{"compound": "monoclinic Zn3SeS2", "space_group": "No. 9", "method": "PBEsol", "volume [Å³/atom]": 20.2}
{"compound": "zinc-blende magnesium selenide", "system": "biaxial ε∥ = +1.2%, (001) plane", "method": "r2SCAN", "volume [Å³/atom]": 26.4}
{"compound": "HgZn7S6Te2", "space_group": "P3m1", "system": "+2% biaxial strain in the (0001) plane", "method": "Stillinger-Weber (force field)", "volume [Å³/atom]": 23.2}
{"compound": "Cu6ZnGa", "space_group": "P-6m2", "method": "r2SCAN", "volume [Å³/atom]": 12.0}